Calculations on NaSr5Zn6O12 in P21 with r2SCAN (remark: the magnetic order is undecided) yield a site magnetic moment (max.) of 0.17 μB, a spontaneous magnetization of 0.03 T and an abs(P(E<sub>F</sub>)) of 41 %.